free-standing HfO2 slab (parent phase: non-polar orthorhombic Pbcn, orientation: (110), cation layers: 4), indexed on a 4.9 × 5.7 × 5.2 Å cell, with 2 H2O taken up on each face per 39 Å² cell by r2SCAN+rVV10 (remark: not checked against measurements) => mean bond length in cation layer 1 (counted from the surface, mean of both faces) 2.078 Å, mean bond length in cation layer 2 (counted from the surface, mean of both faces) 2.081 Å
gas-phase abstraction Ru(dmbd)(CO)3 + OH → Ru(CH3C(CH2)C(CH2)CH2)(CO)3 + H2O, dmbd: 2,3-dimethylbutadiene by ωB97M-V//ωB97X-D3(BJ) => Eckart tunneling factor at the highest transition state (100 °C) 0.78, Eckart tunneling factor at the highest transition state (200 °C) 0.80, Eckart tunneling factor at the highest transition state (300 °C) 0.82, Eckart tunneling factor at the highest transition state (400 °C) 0.84